Sn5Ge3Si4 (P1), neutral Ge vacancy (next to 2 Si and 2 Sn), 24-site supercell, all Δμ = 0 relative to the elemental phases
functional: WC
remark: doubtful: it includes the strain energy of another functional's geometry
formation energy: 1.04 eV

Pd2P (Fm-3m), Pt on the Pd site, 1/16 substitution
functional: optB88-vdW
density of states within about 0.4 eV of the Fermi level: 0.687 states/eV per atom

Cs2PdCuCl6 (I4/mmm)
functional: optPBE-vdW
density of states within about 0.4 eV of the Fermi level: 0.300 states/eV per atom

Sr3Al2As4 (C2/c), Cd on the Al site, 1/8 substitution
functional: PBEsol
substitution energy: 1.28 eV

Ti3Mo2 (R-3m)
functional: WC
density of states within about 0.2 eV of the Fermi level: 1.277 states/eV per atom

Zn3HgSe2Te2 (Amm2)
functional: B1WC
volume: 26.5 Å³/atom

Y3Zn2Ga (P-3m1), (10-10) surface, 8.6 Å film
functional: r2SCAN
work function: 3.50 eV

InRhBr6 (C2)
functional: r2SCAN+D3(BJ)
formation energy: -1.00 eV/atom

CrIr5, (10-10)-oriented film, film thickness ca. 12 Å, Miller–Bravais indices {11-20} in the underlying hexagonal lattice
functional: HSE06
theoretical band gap: 0.00 eV

(11-20)-oriented Ba2CaBiO6 surface (R-3), t_film = 9.2 Å
functional: HSE06
density of states within about 0.2 eV of the Fermi level: 0.568 states/eV per atom

(110)-oriented Y2ScZn surface (P4mm), t_film = 4.8 Å
functional: PBEsol
density of states within about 0.2 eV of the Fermi level: 1.454 states/eV per atom

Zr2Sn (Pnma), (100) surface, 11.8 Å film
functional: MACE-MPA-0 (machine-learned potential)
surface energy: 1.43 J/m2

Hf2ZrPdNiCuAl3 (Pm)
functional: PET-OMat-S (machine-learned potential)
volume: 16.6 Å³/atom

RbMgSb (P4/nmm)
functional: r2SCAN
lattice constant a: 4.892 Å
lattice constant c: 8.562 Å

Hf4C2AsTe (P-6m2), (11-20) surface, 8.6 Å film
functional: r2SCAN
surface energy: 1.89 J/m2

In3GaAl4P8 (Pm), neutral P vacancy (site 2 of 8), 32-site supercell, all Δμ = 0 relative to the elemental phases
functional: SOGGA11
remark: doubtful: it includes the strain energy of another functional's geometry
formation energy: 3.41 eV

PdAuSb4 (P4/mmm)
functional: rMS-RPBEl
theoretical band gap: 0.00 eV

Cs2BaSn2S4 (C2/m)
functional: HISS
theoretical smallest direct gap: 1.673 eV
hole mass (harmonic mean over directions): 0.621 m_e

SrCaGe (P4/nmm)
functional: PBEsol+D3(BJ)
remark: doubtful: it includes the strain energy of another functional's geometry
formation energy: -0.61 eV/atom

Ga4AlP3As2 (F222)
functional: HSE06
density: 4.279 g/cm³
mean distance to the nearest neighbour: 2.394 Å
mean distance from Ga to its 4 nearest neighbours: 2.392 Å

(100)-oriented K4H3F surface (I4/mmm), t_film = 13.7 Å
functional: HSE06
theoretical band gap: 3.83 eV

(010)-oriented Ba2TiS3Se surface (Immm), t_film = 7.3 Å
functional: HISS
electron affinity: 3.88 eV

Mo3NiB3 (Cmcm), Cr on the Mo site (15-fold site), 1/18 substitution
functional: HSE06
substitution energy: 1.51 eV

(10-10)-oriented Zr3O surface (R-3c), t_film = 8.1 Å
functional: r2SCAN
density of states within about 0.2 eV of the Fermi level: 0.629 states/eV per atom

Zn7Se6Te (Imm2)
functional: r2SCAN
theoretical widest gap near the Fermi level: 1.481 eV
theoretical gap between filled and empty levels: 1.481 eV

Ca3Au4Ge2 (C2/m), neutral Au vacancy (9-fold site), 36-site supercell, all Δμ = 0 relative to the elemental phases
functional: HSE06
remark: doubtful: it includes the strain energy of another functional's geometry
formation energy: 1.36 eV

(110)-oriented Ir4Co surface (I4/m), t_film = 4.2 Å
functional: r2SCAN
magnetic moment: 0.80 μB/atom

K2MgCoH6 (P-3m1), (11-20) surface, 5.7 Å film
functional: HSE06
work function: 2.57 eV

LiC2HO2 (P-1)
functional: LDA
remark: doubtful: the result may owe much to the strain of another method's geometry
theoretical smallest direct gap: 3.139 eV

(010)-oriented WMoIrAg surface (Pmm2), t_film = 15.7 Å
functional: HSE06
theoretical band gap: 0.00 eV

La2Cu2O5 (Pbam), Ca on the La site, 1/8 substitution
functional: HSE06
density of states within about 0.4 eV of the Fermi level: 0.163 states/eV per atom

Rh2NiInC (P4/mmm)
functional: HSE06
volume: 12.7 Å³/atom